First-principles data

Q: What does PBEsol, on the structure from r²SCAN+U, of the electrons alone give for the cobalt vanadium oxide CoV2O6 [No. 2]?
A: The n (PBEsol) is 2.759.